Task: estimate the r²SCAN result for the YGa₂/ZnO(101̄0) interface.
Answer: interface energy -1.19 J/m²

Task: estimate the r2SCAN+rVV10 result for monoclinic La₂Si₂O₇(001) on top of tetragonal TiAl(001) (remark: this method missed its lab check).
Answer: electronic permittivity of the film along the normal 3.27

Task: estimate the r2SCAN with hybrid band edges result for the Al₀.₉Sr₀.₁O₁.₄₅/GaN interface (remark: a learned potential made the glass).
Answer: hole barrier 1.734 eV

Q: What does r2SCAN+rVV10 give for trigonal SrSb₂O₆(101̄1) on top of cubic BN(110)?
A: The work of separation is 1.64 J/m², the shortest distance across is 1.51 Å and the interface dipole is -1.48 eV.

Task: estimate the r2SCAN with hybrid band edges result for the HfO₁.₇₁N₀.₁₉/GaSb interface (remark: a learned potential made the glass; this method failed its lab check).
Answer: electron barrier 2.028 eV and hole barrier 2.752 eV

Q: What does r2SCAN+rVV10 give for tetragonal TiSb₂(112) on top of orthorhombic GeSe(100)?
A: The shortest distance across is 2.63 Å and the interface dipole is 0.43 eV.

Task: estimate the r²SCAN result for the TiB₂/GaN(0001) interface.
Answer: interface energy 1.50 J/m²

Q: What does r2SCAN+rVV10 with HSE06 band edges give for hexagonal WS₂(0001) grown on orthorhombic SrSi₆N₈(010)?
A: The valence offset (film less substrate) is 1.46 eV and the conduction offset (film less substrate) is -1.48 eV.

Task: estimate the r2SCAN+rVV10 with HSE06 band edges result for tetragonal BaO₂(001) grown on cubic AlAs(100).
Answer: valence offset (film less substrate) -0.59 eV and conduction offset (film less substrate) 1.28 eV

Q: What does r2SCAN+rVV10 give for hexagonal ZnS(101̄0) [4H polytype] on top of tetragonal SrS₂(100)?
A: The work of separation is 0.72 J/m², the shortest distance across is 2.29 Å and the interface dipole is 0.53 eV.

Q: What does r2SCAN+rVV10 give for Cmcm LaRh(010) on P21/c La2SiO5(10-1)?
A: The shortest distance across is 2.38 Å and the interface dipole is 0.37 eV.

Q: What does r2SCAN+rVV10 with HSE06 band edges give for the cubic ScPd₃(110)/tetragonal Si₃Ge(112) [diamond structure (110)] interface (remark: this method failed a lab check: a barrier's change between two metals on one substrate)?
A: The electron barrier is 0.63 eV and the hole barrier is 0.20 eV.

Q: What does r2SCAN+rVV10 with HSE06 band edges give for the cubic Rh(100)/orthorhombic SrZrO₃(010) interface (remark: this method failed a lab check: a barrier's change between two metals on one substrate)?
A: The electron barrier is 2.37 eV and the hole barrier is 2.93 eV.

Task: estimate the r2SCAN+rVV10 result for orthorhombic HfSi(110) on top of hexagonal MoTe₂(0001) (remark: this method failed a lab check: work of separation).
Answer: work of separation 0.68 J/m²

Task: estimate the r²SCAN result for TiB2 on Si(110).
Answer: interface energy 1.91 J/m²

Q: What does HSE06 + SOC give for the interface of HgₓZn₁₋ₓSe (x = 0.6875) with MgS₁₋ₓTeₓ (x = 0.375) grown on InP(001)?
A: The electron barrier from the first layer into the second is 2.122 eV, the hole barrier from the first layer into the second is 0.258 eV, the calculated first layer's gap is 0.352 eV and the calculated second layer's gap is 2.732 eV.

Task: estimate the r2SCAN+rVV10 with HSE06 band edges result for Cm ScAl3N4(010) [wurtzite (11-20)] on F-43m CdS(110).
Answer: valence offset (film less substrate) -0.42 eV and conduction offset (film less substrate) 2.51 eV

Q: What does r2SCAN+rVV10 give for monoclinic HfTe₃(001) on top of cubic KNiF₃(110) (remark: this method failed a lab check: work of separation)?
A: The work of separation is 0.33 J/m².

Task: estimate the dielectric-dependent PBE0 result for amorphous Y2O3 on monolayer MoTe2 (remark: a learned potential made the glass; this method failed its lab check).
Answer: calculated insulator gap 5.464 eV

Task: estimate the r2SCAN+rVV10 with dielectric-dependent hybrid r2SCAN band edges result for cubic Ge(110) grown on tetragonal AgInS₂(110) (remark: not checked against measurements).
Answer: valence offset (film less substrate) 1.48 eV and conduction offset (film less substrate) 0.34 eV

Q: What does r2SCAN+rVV10 give for F-43m CdTe(110) on F-43m ScPtSb(110)?
A: The work of separation is 1.40 J/m², the shortest distance across is 2.78 Å and the interface dipole is -0.18 eV.

Task: estimate the r2SCAN+rVV10 with HSE06 band edges result for the cubic CoSi(111)/orthorhombic Ag₃PS₄(110) interface (remark: this method failed a lab check: a barrier's change between two metals on one substrate).
Answer: electron barrier 1.02 eV and hole barrier 1.27 eV

Task: estimate the r2SCAN+rVV10 with HSE06 band edges result for the Au(111)/SiC(110) (zinc blende type) interface.
Answer: electron barrier 0.61 eV
In the lab, Au on SiC shows a Schottky barrier for electrons of 1.39 eV (n-type, diodes of 5 um radius).

Task: estimate the r²SCAN result for the interface between Ni₃Ga and ZrO₂ (remark: a learned potential made the glass).
Answer: work function of the parted electrode 4.361 eV and unrelaxed work of separation 1.503 J/m²

Task: estimate the r2SCAN with HSE06 band edges result for the W₂B/c-BN(001) interface (remark: this method failed its lab check).
Answer: electron barrier 3.14 eV and hole barrier 2.64 eV

Q: What does r2SCAN+rVV10 give for P42/mnm MoO2(100) on Pnma NdScO3(001)?
A: The shortest distance across is 1.82 Å and the interface dipole is 1.91 eV.

Q: What does r2SCAN+rVV10 with HSE06 band edges give for the Ta(110)/rhombohedral trifluoride-structured AlF₃(112̄0) interface?
A: The electron barrier is 3.45 eV.

Task: estimate the r2SCAN+rVV10 result for cubic Na₂O(111) on top of cubic SrTe(100).
Answer: work of separation 0.40 J/m², shortest distance across 2.58 Å and interface dipole -1.98 eV

Q: What does r2SCAN+rVV10 give for the NiAl(110)/fluorite-structured CaF₂(111) interface?
A: The spacing is 2.26 Å.

Q: What does r2SCAN with HSE06 band edges give for the Pd₂Ga/AlN(0001) interface (remark: this method failed its lab check)?
A: The electron barrier is 2.51 eV and the hole barrier is 3.09 eV.

Task: estimate the r²SCAN result for the Zr₀.₇Y₀.₃O₁.₈₅/GaN interface (remark: a learned potential made the glass).
Answer: insulator density 5.162 g/cm³ and insulator's optical permittivity 4.233

Task: estimate the r2SCAN+rVV10 with dielectric-dependent hybrid r2SCAN band edges result for cubic CdS(110) grown on tetragonal CuAlTe₂(110).
Answer: valence offset (film less substrate) -1.73 eV